## IrSi (space group Pnma), nitrogen at an interstitial site, 1 bar N$_{2}$ atmosphere, in the absence of compound formation
r2SCAN+rVV10 on rescaled r2SCAN geometries results
remark: not checked against measurements
log10 of the solubility in N atoms per host atom (100 °C): -27.7
log10 of the solubility in N atoms per host atom (400 °C): -17.6
log10 of the solubility in N atoms per host atom (800 °C): -12.8

## Cu2O (space group Pn-3m), Er on Cu's site
hybrid DFT (HSE06) results
remark: spin-orbit coupling matters here, and is left out; a less sure level; may be too deep; 4f levels left out
transition level above valence band (+1/0): 1.55 eV
transition level below conduction band (+1/0): 0.48 eV

## Al3Lu (space group Pm-3m), Al vacancy
RPBE + dilute-defect thermodynamics results
remark: the same calculation in r2SCAN missed its lab check on diffusion in compounds
effective (Arrhenius) formation energy at 300 °C (stoichiometric crystal): 1.12 eV
effective (Arrhenius) formation energy at 300 °C (0.2 at.% excess Al): 1.46 eV
effective (Arrhenius) formation energy at 300 °C (0.2 at.% excess Lu): 0.64 eV

## amorphous Si3N4 with 4.3 NH2 and 4.3 NH per nm², carrying the product of N-H* + Ru(C6H6)(chd) → N-Ru(C6H6)(chd·H)*, reaction Ru(C6H6)(chd·H)* + H2 → RuH(C6H6)* + chd·H2, lateral cell area: 1.16 nm²
HSE06-D3(BJ)//r2SCAN+rVV10 results
remark: not checked against measurements; a lower path may exist; a spin crossing wasn't calculated; its edge-sharing tetrahedra may be unusually reactive; one patch of a glass that a learned potential made; the precursor's own reaction is doubtful; the slab has a lower form
activation barrier (from the adsorbed state): 0.49 eV
transition-state energy (relative to the separated reactants): 0.34 eV

## the gas-phase dissociation GeCl3(NHtBu) → GeCl3 + NHtBu
PBE0-D3(BJ)//ωB97X-D3(BJ) results
remark: not checked against measurements
bond dissociation energy at 0 K: 3.23 eV

## Si(111) slab with every first-layer Si singly terminated by H, surface Si atom (bonded to H and 3 Si; 0.9 Å below the adsorbate-free surface's top heavy atom) beside reacted Cl2 (split into 2 × Cl (on Si)), at a coverage of 0.87/nm²
r2SCAN+rVV10 results
remark: other products may be lower
bond length Si-H: 1.50 Å
shortest bond length Si-Si: 2.31 Å
longest bond length Si-Si: 2.33 Å

## Ti-substituted Pca2₁ ZrO$_{2}$, 6.25% of cation sites, polar-phase (001) in-plane lattice, ε$_{∥}$ = -3%, this phase in its lowest-energy epitaxial orientation, single quasirandom Zr$_{30}$Ti$_{2}$O$_{64}$ supercell
HSE06 on r2SCAN+rVV10 geometries results
remark: not checked against measurements
highest filled level relative to the polar Pca21 film's (aligned at the anions): -0.11 eV
lowest empty level relative to the polar Pca21 film's (aligned at the anions): -0.09 eV

## α-cristobalite SiO$_{2}$(101) surface with 4.9 single silanol groups per nm², C atom (in C4H13MoN2; bonded to 3 H and N; 2.5 Å above the adsorbate-free surface's top heavy atom; one of 2 alike) of the adsorbed product of the step O-Mo(NMe2)3* → O-MoH(NMe2)2* + MeN=CH2 (earlier: Mo(NMe2)4 binds at O-H and loses NMe2 as HNMe2), at a coverage of 0.61/nm²
r2SCAN on r2SCAN+rVV10 geometries results
remark: not fully relaxed in its magnetic state; the product may have lower forms
Bader charge of C (ground state): 0.34 e
Bader charge of C (with the core hole, counting its charge): -0.78 e
adsorbate's gain of Bader electrons with the core hole (which overstates the charge transfer): 0.11
range of the initial-state C 1s shifts over the like atoms (highest less lowest): 0.12 eV

## CoSi$_{2}$ (space group Fm-3m), freestanding 0.71-nm-thick (100)-oriented thin film, 5 atomic layers thick, Si-terminated top and bottom, current in the [011] direction at 300 K
DFT (r2SCAN) results
remark: not checked against measurements
ballistic conductance per width (Fermi level shifted by -0.2 eV): 7.11 G₀/nm
ballistic conductance per width (Fermi level shifted by -0.1 eV): 6.78 G₀/nm
ballistic conductance per width (Fermi level shifted by +0.1 eV): 7.26 G₀/nm
ballistic conductance per width (Fermi level shifted by +0.2 eV): 6.99 G₀/nm

## reaction Ni(tmeda)Cl2(g) + Si2H6(g) → NiSi(s) + tmeda(g) + SiCl2(g) + 3 H2(g), tmeda: tetramethylethylenediamine
ωB97M(2) with measured sublimation enthalpies and rev-vdW-DF2's formation energy of the solid results
remark: the same calculation in ωB97M-V missed its lab check
reaction enthalpy at 298 K: 0.02 eV

## TaC (space group Fm-3m), O migration by the interstitial mechanism
PBEsol + harmonic transition-state theory on rescaled r2SCAN geometries and vibrations results
remark: not checked against measurements; most of the impurity would be trapped at vacancies, so a measured diffusivity would be lower
log10 of the diffusivity in m²/s (100 °C): -18.2
log10 of the diffusivity in m²/s (400 °C): -13.1
log10 of the diffusivity in m²/s (800 °C): -10.7
activation energy of diffusion (Arrhenius slope at 400 °C): 0.86 eV
log10 of the diffusion prefactor D0 in m²/s (400 °C): -6.7

## ZnPd$_{5}$Se (space group P4/mmm), DFT-r2SCAN optimised crystal structure
DFT (r2SCAN) results
ballistic conductance per area (across the (001) plane): 0.306 ×10¹⁵ S/m²
ballistic conductance per area (across the (100) plane): 0.230 ×10¹⁵ S/m²
ballistic conductance per area (across the (110) plane): 0.231 ×10¹⁵ S/m²
ballistic conductance per area (across the (101) plane): 0.254 ×10¹⁵ S/m²
ballistic conductance per area (across the (111) plane): 0.243 ×10¹⁵ S/m²

## V_O near the a-HfO$_{2}$/a-SiO$_{2}$ interface, 1.2 Å into the amorphous HfO2 from interface 1, total charge 0, reaction: the O vacancy + H2 → 2 H on its cations
HSE06 + transition-state theory with a kT/h prefactor results
remark: one path at one site in one model; the H2 is bound to the site; may include a change elsewhere in the stack; not checked against measurements
log10 of the zero-point-corrected reverse rate per second (at 125 °C): -11.4
log10 of the zero-point-corrected reverse rate per second (at 400 °C): -1.3

## model 2 of the SiO$_{2}$/Si$_{3}$N$_{4}$ interface, N atom (bonded to 2 Si at 1.72 to 1.75 Å with an angle of 90°; 0.0 Å from the defect's centre; 1.2 Å into the amorphous Si3N4 from the interface) at an N dangling bond (backed by two Si) (charge 0; spin moment 1 μB; 1.2 Å into the amorphous Si3N4 from the interface) in a stack
hybrid DFT (HSE06) results
remark: one small model of the interface
intrinsic-atomic-orbital (IAO) charge of N (ground state): -0.83 e

## outward migration of atomic hydrogen at the scandium-terminated (010) surface of ScSi, axes c < a < b, 1.7 H atoms/nm², from its most stable site up to 2.15 Å deep to that on the surface
BEEF-vdW on rescaled rev-vdW-DF2 geometries results
remark: not checked against measurements
overall barrier (without zero-point energy): 0.61 eV

## bare Cu(111) slab, reaction Ta(NMe2)5 → Ta(NMe2)4* + NMe2* (Ta(NMe2)5 = pentakis(dimethylamido)tantalum) at a full inhibitor layer of butanethiol (bound by BuSH → C4H9S* + ½ H2; 6.1 per nm²), surface cell area 1.48 nm², p = 10 Pa
transition-state theory on rev-vdW-DF2//r2SCAN+rVV10 results
remark: not checked against measurements; a higher saddle may lie on the way; a surface atom is drawn up, over an unknown barrier; from a constrained structure, not a true saddle; with estimated vibrations
log10 of the rate constant of the reaction from the adsorbed state in s⁻¹ (250 °C): -15.0

## gas-phase ion-pair formation e⁻ + GaMePh → GaMe⁺ + Ph⁻ + e⁻
B2GP-PLYP-D3(BJ)//ωB97X-D3(BJ) results
remark: not checked against measurements
thermochemical threshold energy at 0 K: 8.67 eV

## HfCp2Me2 adsorbed on Mo(110), with half a layer of O in threefold hollows (2×1), molecular adsorbate, areal density 0.89 nm⁻²
r2SCAN+rVV10 results
remark: at best metastable, as a reacted form is lower in r2SCAN+rVV10
deformation energy of the surface: 0.15 eV
deformation energy of the adsorbate: 1.34 eV
interaction energy of the deformed adsorbate and surface: -2.87 eV
nonlocal dispersion term of the adsorption energy: -0.78 eV

## interstitial Tl solute atom in hydrogen-containing amorphous silicon nitride (SiN:H, 20% H), Fermi level at the middle of the band gap
DD-PBE0 on r2SCAN geometries results
remark: not checked against measurements; the glass is a bond-switching model; the guest binds to a flaw of the glass in some cells
most stable charge state: 1 e

## the gas-phase ion-pair formation e⁻ + SnCl2(NEtMe) → SnCl2⁻ + NEtMe⁺ (rearranged) + e⁻
PBE0-D3(BJ)//ωB97X-D3(BJ) results
remark: not checked against measurements
thermochemical threshold energy at 0 K: 4.71 eV

## unsupported 8-cation-layer ZrO$_{2}$ (-101) slab cleaved from the monoclinic P21/c phase, adsorbate density 5 H$_{2}$O/35 Å² on each face
PBEsol on r2SCAN+rVV10 geometries results
remark: not checked against measurements; some molecules are loosely bound and turn easily; sensitive to the arrangement of H
magnitude of the difference between its faces' vacuum levels: 0.00 eV

## gas-phase dissociative ionization e⁻ + SiCl3(Me-amd) → SiCl3⁺ + Me-amd + 2 e⁻, Me-amd: N,N'-dimethylacetamidinato
ωB97M-V//ωB97X-D3(BJ) results
remark: not checked against measurements
thermochemical threshold energy at 0 K: 12.16 eV

## gas-phase reaction CH3CHCCCH2 → CH2CCCH + CH3
RPBE//PBE0-D3(BJ) results
remark: not checked against measurements
reaction enthalpy at 298 K: 320.9 kJ/mol

## Co(CH$_{3}$NC(CH$_{3}$)NCH$_{2}$)* → Co* + CH$_{3}$NC(CH$_{3}$)NCH$_{2}$* over the Al/Co-terminated CoAl (110) surface
rev-vdW-DF2 results
remark: this method puts whole depositions too far uphill; the program warned about an electronic state
reaction energy (each species adsorbed separately): 0.04 eV